DFT results

Crystal, Space group, System, Theory, Computed Kane energy at the minimum direct band gap [eV]
KLiS₂O₇, "P1, No. 1", "gap: HSE06, wavelength: 589, thickness: 500", r²SCAN, 0.01
Sr₂WO₄F₂, "P1̄, No. 2", "gap: HSE06, wavelength: 589, thickness: 500", r²SCAN, 0.00
AgAlP₂Se₆, "P3̄1c, No. 163", "gap: G0W0, wavelength: 475, thickness: 500", r²SCAN+rVV10, 0.00
K₂BiTaO₆, "R3̄m, No. 166", "gap: HSE06, wavelength: 589, thickness: 500", r²SCAN, 0.06
tetragonal BiOI, "P4/nmm, No. 129", "gap: HSE06, wavelength: 589, thickness: 500", r²SCAN+rVV10, 0.00
FeVO₃, "R3̄, No. 148", "gap: HSE06, wavelength: 589, thickness: 500", r²SCAN+U, 0.21
alpha-Sb₂Te₃, -, "gap: HSE06, wavelength: 589, thickness: 500", r²SCAN+D4, 0.60
Rb2Al2H3, C2/m, "gap: HSE06, wavelength: 589, thickness: 500", r²SCAN, 1.88